- amorphous In-Ga oxide (In:Ga = 2:1), O atom (bonded to 1 In and 2 Ga; 2.86 Å from the defect) at interstitial H (charge +1; as a hydroxyl; nearest metals Ga at 2.4 Å, In at 2.7 Å, Ga at 2.8 Å, Ga at 3.0 Å and In at 3.2 Å): LAK on r²SCAN geometries (remark: such values missed their lab check; a learned potential made the glass) ¹⁷O NMR quadrupolar coupling parameter C_Q 5.37 MHz
- low-density amorphous InGaZnO$_{4}$ (5.53 g/cm³), O atom (bonded to 2 In and 2 Ga; 3.88 Å from the defect) at an O vacancy holding two H (charge +2; as one H on metal and a hydroxyl; the missing O was bonded to 2 In, 1 Ga and 1 Zn; nearest metals Ga at 1.7 Å, Zn at 2.0 Å, In at 2.6 Å, In at 2.9 Å and Ga at 3.1 Å): HSE06 on r²SCAN geometries (remark: such values missed their lab check; a learned potential made the glass) ¹⁷O NMR quadrupolar coupling parameter C_Q -2.55 MHz
- amorphous Ga-Zn oxide (Ga:Zn = 1:1), O atom (bonded to 2 Ga and 1 Zn at 1.79 to 2.37 Å), defect-free, quenched sample 1: DFT (r2SCAN) (remark: such values missed their lab check; a learned potential made the glass) ¹⁷O NMR quadrupolar coupling parameter C_Q 4.07 MHz, η$_{Q}$ 0.86
- amorphous indium gallium zinc oxide with an atomic ratio of In:Ga:Zn = 1:3:2, O atom (bonded to 1 In, 1 Ga and 1 Zn; 3.58 Å from the defect) at interstitial H (charge +1; as a hydroxyl; nearest metals Zn at 2.4 Å, Zn at 2.5 Å, In at 2.6 Å, Zn at 2.7 Å and Zn at 3.0 Å): DFT (r2SCAN) (remark: such values missed their lab check; a learned potential made the glass) ¹⁷O NMR quadrupolar coupling parameter C_Q 4.14 MHz, η$_{Q}$ 0.26
- amorphous In-Ga-Zn oxide (In:Ga:Zn = 5:1:3), O atom (bonded to 1 In, 1 Ga and 1 Zn; 3.03 Å from the defect) at interstitial H (charge -1; as H on metal; nearest metals In at 1.8 Å, In at 2.3 Å, In at 2.4 Å, Zn at 2.7 Å and In at 3.4 Å): LAK on r²SCAN geometries (remark: such values missed their lab check; a learned potential made the glass; usually not the lowest form at this charge; includes a lasting rearrangement of the glass) ¹⁷O NMR quadrupolar coupling parameter C_Q 4.28 MHz
- non-crystalline Ga$_{2}$O$_{3}$, O atom (bonded to 3 Ga; 3.80 Å from the defect) at an O vacancy (charge 0; the missing O was bonded to 3 Ga; nearest metals Ga at 1.4 Å, Ga at 1.5 Å, Ga at 2.3 Å, Ga at 3.2 Å and Ga at 3.6 Å): HSE06 on r²SCAN geometries (remark: such values missed their lab check; a learned potential made the glass) ¹⁷O NMR quadrupolar coupling parameter C_Q 5.75 MHz
- amorphous indium gallium zinc oxide with an atomic ratio of In:Ga:Zn = 2:2:1, O atom (bonded to 2 In and 1 Ga at 1.94 to 2.11 Å), quenched structure 8, no defects: DFT (r2SCAN) (remark: such values missed their lab check; a learned potential made the glass) ¹⁷O NMR quadrupolar coupling parameter C_Q 3.08 MHz, η$_{Q}$ 0.61
- amorphous indium gallium zinc oxide with an atomic ratio of In:Ga:Zn = 2:1:1, O atom (bonded to 2 In and 1 Ga at 1.86 to 2.16 Å), quenched structure 1, no defects: r²SCAN with semicore states (remark: such values missed their lab check; a learned potential made the glass) ¹⁷O NMR quadrupolar coupling parameter C_Q 5.09 MHz